crystal; space group; case; functional; remark; calculated band gap E_g [eV]; experiment
ordered Sb2Se1.5Te1.5; Cm, monoclinic; -; LDA; doubtful: the k-points may have missed a band edge, or a crossing of bands; 0.39; Sb2Se1.5Te1.5 (alloy): optical gap = 0.09 eV (optical properties)
Sb2Se3; Pnma; sheet, 1 layer; r2SCAN0; -; 2.10; bulk Sb2Se3 (Pnma): band gap = 1.16 eV (indirect, optical absorption threshold)
sphalerite ZnSe; -; (110) slab, 6.0-Å-thick slab; PBEsol; -; 1.93; bulk ZnSe (zincblende, F-43m): band gap = 2.7 eV (298 K)
InN; F-43m, cubic; (110) slab, 8.9-Å-thick slab; revTPSS; -; 0.46; bulk InN (zincblende, F-43m): band gap = 0.61 eV (direct)
ordered Ga0.5Al0.5N; R3m, rhombohedral; (11-20) slab, 4.7-Å-thick slab; HSE06@PBE; -; 2.62; -
ordered InP0.5As0.5; P3m1, trigonal; -; LDA; -; 0.00; -
PbSeO3; P21/m; sheet, 2 layers; PBE+rVV10L; -; 3.07; bulk PbSeO3 (P21/m): band gap = 3.17 eV
HfZrSeS5; -; isolated sheet; HSEsol; -; 1.78; -